First-principles data

* ordered Hf₀.₅Zr₀.₅O₂ (#7), La at the Hf position (La_Hf), μ_tot(q = +1) = 2 μB, μ_tot(q = 0) = 1 μB: HISS (remark: the same atoms are lower as another defect; the host also self-traps holes; such values missed their lab check) vertical photoionization energy (hole release from charge +1) 2.54 eV